Calculated properties

compound	system	method	remark	result
gaseous TaFCl2	name: dichlorofluorotantalum	ωB97X-D3(BJ)	a ground state's spin is unsure	Hirshfeld charge on Ta 0.45 e; Hirshfeld charge on F -0.19 e; q_Hirshfeld per Cl atom -0.13 e
formation of SiCl₃* and iPr-amd* from SiCl₃N(C(CH₃)(NCH(CH₃)₂))(CH(CH₃)₂)* on the NiSi(111) surface terminated by Ni and Si atoms	iPr-amd: N,N'-diisopropylacetamidinate	r2SCAN+rVV10//rev-vdW-DF2	the same calculation in rev-vdW-DF2 missed its lab check; a lower, chelated state may have been missed; only an estimate, as no saddle converged	activation energy from the adsorbed reactant 1.19 eV
disordered RuO2 layer on Ru(0001), with 3.8 OH per nm² (a model of ruthenium's native oxide)	tetrakis(dimethylamido)hafnium adsorbed on a full inhibitor layer of (dimethylamino)trimethylsilane (bound by SiMe3(NMe2) + H* → SiC3H9* + C2H7N; 2.5 per nm²), 1.57 nm² cell	transition-state theory on r2SCAN+rVV10	not checked against measurements; one patch of a glass that a learned potential made; with estimated vibrations	lg(k_des/s⁻¹), molecular desorption, T = 150 °C 11.9
a-SiC:H with 42 at.% H (modeled as Si₄₀C₄₄H₆₀)	reaction Si-Si + HF → Si-F + H-Si of one molecule with one Si-Si bond, scission of a representative 2.48 Å Si–Si bond, attacked end attached to 3 C and 1 Si, leaving end to 3 C and 1 Si at 99°, 107° and 110° relative to the scissile bond	PBE0-D3(BJ) on r2SCAN+rVV10 geometries	barely checked against measurements; the glass is a bond-switching model; other bonds change too; probably about 0.2 eV too low, to judge by coupled cluster on molecules; the highest of 2 saddles	transition-state energy relative to the gas-phase molecule and pristine glass 1.89 eV; Ea (from the molecule's lowest state next to the bond) 2.21 eV
clean Rh(111) surface	surface Rh atom (bonded to H and 9 Rh; level with the adsorbate-free surface's top heavy atom; one of 2 alike) beside reacted B2H6 (split into B2H5 (on Rh) and H (on Rh)), adsorption density 1.01 nm⁻²	r2SCAN on r2SCAN+rVV10 geometries	other products may be lower	ground-state partial charge on Rh from Bader analysis 0.00 e; net Bader charge of the core-ionized rhodium atom, core-hole charge included -0.12 e
unsupported MgO(100) film (NaCl structure, Fm-3m, 8 cation layers)	2×2 in-plane cell, uptake of 2 H₂O per face per 35 Å²	LDA on r2SCAN+rVV10 geometries	not checked against measurements	energy relative to the bulk rock salt (Fm-3m) phase and free H2O at 0 K 37.3 meV per cation
outward diffusion of N at the Ir(111) surface	1.7 N atoms/nm², from its most stable site 2.15 to 4.3 Å deep to that up to 2.15 Å deep	r2SCAN+rVV10 + harmonic transition-state theory on rescaled rev-vdW-DF2 geometries and vibrations	-	decimal logarithm of the rate constant k in reciprocal seconds at 200 °C -13.5; decimal logarithm of the rate constant k in reciprocal seconds at 300 °C -8.8; decimal logarithm of the rate constant k in reciprocal seconds at 400 °C -5.6
amorphous In-Ga-Zn oxide (In:Ga:Zn = 1:3:2)	O atom (bonded to 3 Ga; 2.81 Å from the defect) at an O vacancy holding one H (charge -1; as H on metal; the missing O was bonded to 1 In and 2 Ga; nearest metals Ga at 1.8 Å, Ga at 2.0 Å, Ga at 2.8 Å, In at 3.0 Å and Zn at 3.3 Å)	r²SCAN	such values missed their lab check; a learned potential made the glass; metals trap two of the electrons, and in HSE06 such forms are almost never as stable as charge +1; includes a lasting rearrangement of the glass	C_Q(¹⁷O) 5.05 MHz; quadrupolar asymmetry parameter ηQ 0.27
hydroxylated α-cristobalite SiO₂(101) surface with a single-silanol density of 4.9 OH/nm²	etch step (*NH)(*O)2SiF + HF(g) → (*O)2SiF2···*NH2 (HF adding across the Si-N back bond; NH in place of one of the site's O neighbours), 1.63 nm² surface cell	r2SCAN+rVV10	-	equilibrium length of the newly formed Si-F bond in the optimized product structure 1.61 angstrom; equilibrium length of the newly formed N-H bond in the optimized product structure 1.02 angstrom
gaseous SiCpMe2⁺	cation of: (cyclopentadienyl)dimethylsilicon	ωB97M-V//ωB97X-D3(BJ)	-	ground-state spin multiplicity (2S + 1) 1
H⁻ + CdH⁺ ion-pair channel of gas-phase CdH₂ under electron impact	-	PBE0-D3(BJ)//ωB97X-D3(BJ)	not checked against measurements	Eth (thermochemical, 0 K) 9.95 eV
a 4-layer stack of InSe in AbbA BccB AbbA BccB stacking	sites lettered from the bottom, anions in capitals	HSE06-D3(BJ) on r2SCAN+rVV10 geometries	not checked against measurements	electrostatic potential jump from the vacuum below to the vacuum above 0.3 mV; vertical electric polarisation P_2D (upwards taken as positive) 0.003 pC/m